Computed values

When the Mo interstitial defect in hydrogenated amorphous silicon nitride with excess Si (SiN:H, 13 at.% H) (lowest-energy site per supercell, averaged over supercells) is calculated with r²SCAN+rVV10 on r²SCAN geometries (remark: not checked against measurements; the glass is a bond-switching model), the (2+/+) level relative to the valence band maximum is 0.12 eV and the (+/0) level relative to the valence band maximum is 0.78 eV.

We ran r²SCAN+rVV10 on rutile-phase TiO2 with 1 substitutional Zr on the Ti sublattice per 8-formula-unit supercell (pseudomorphic (110) film on MoO2, Cm symmetry, referred to the ideal rutile axes with a ≤ b) (remark: this method missed its lab check; for one orientation of the dopants; the cell is polar, so this may be a frozen ferroelectric's response; r2SCAN+rVV10 missed a lab check of how strain shifts anatase's soft mode; undoped rutile TiO2 comes out much too soft) and found that its soft-mode frequency ω_s in the a direction is 177 cm⁻¹, its soft-mode frequency along the b axis is 177 cm⁻¹, its soft-mode frequency ω_s in the c direction is 224 cm⁻¹, its relative weight of the soft mode in the phonon part of the permittivity (E ∥ a) is 0.59, its soft-mode fraction of the ionic dielectric constant along b is 0.59 and its fractional soft-mode contribution to ε_ion along c is 0.15.

We ran rev-vdW-DF2 on a substitutional S impurity at a lattice site 2.1 Å beneath the (111) surface of Cu (remark: this method missed its lab check on pure metals) and found that its energy to replace one copper atom with sulfur, using gaseous H2S minus H2 as the source and solid copper as the sink is 0.47 eV and its segregation energy relative to the equivalent site 4.1 Å below the surface (negative if this site is favored) is -0.06 eV.

We ran HSE06 on r²SCAN+rVV10 geometries on monoclinic (P21/c) HfO2 with Si on 6.25% of the cation sites (clamped to the polar phase's (001) plane at -3% biaxial strain, in its own lowest orientation, one quasi-random Hf30Si2O64 cell) (remark: not checked against measurements) and found that its calculated bandgap (counting any defect levels) is 5.4 eV.

We ran HSE06 on r²SCAN geometries on an O atom (neighbours Ga at 1.87 Å (which has 4 O), In at 2.15 Å (4 O), In at 2.15 Å (5 O); 2.56 Å from the defect) at an O vacancy holding two H (charge 0; as two H on metals; the missing O was bonded to 2 In, 1 Ga and 1 Zn; nearest metals Ga at 1.8 Å, In at 2.2 Å, In at 2.3 Å, Zn at 2.3 Å and In at 3.6 Å) in amorphous InGaZnO4 (cooled at 270 K/ps) (remark: such values missed their lab check; a learned potential made the glass) and found that its ¹⁷O QCC (C_Q) is 7.07 MHz and its quadrupolar asymmetry is 0.19.

We ran RPA@PBEsol//r²SCAN+rVV10 on GaMe3 adsorbed on β-Si3N4(0001) with 6.0 NH2 and 6.0 NH per nm² (molecular adsorption, coverage 0.67 nm⁻²) (remark: not checked against measurements) and found that its electronic adsorption energy ΔE_ads, exothermic negative is -0.89 eV.

We ran B2GP-PLYP-D3(BJ)//ωB97X-D3(BJ) on the gas-phase ion-pair formation e⁻ + nOctSH → CH3CH2CH2CH2CH2CH2CH2⁺ (rearranged) + CH2SH⁻ + e⁻ (parent molecule: 1-octanethiol) (remark: not checked against measurements) and found that its 0 K thermochemical threshold energy is 9.78 eV.

When the reaction MoCl4(g) + CH3OH(g) → Mo(s) + CO(g) + 4 HCl(g) is calculated with RPBE//rev-vdW-DF2 (remark: this method missed its lab check, putting depositions too far uphill), the reaction energy (electronic) is 2.12 eV, the Gibbs free energy of reaction at 200 °C and 1 bar partial pressure of each gas is -0.07 eV, the Gibbs free energy of reaction at 300 °C and 1 bar partial pressure of each gas is -0.44 eV and the Gibbs free energy of reaction at 400 °C and 1 bar partial pressure of each gas is -0.81 eV.